First-principles data

Within B3LYP-D4/C-PCM with no outer waters, [MoO2(C6H4O2)2]2- in aqueous media (distorted octahedral, singlet, ligand bound by 4 phenolic O; ligand, in any protonation state: catecholate) is found to have a ZPE correction of 472.2 kJ mol⁻¹ and a Mo coordination number of 6.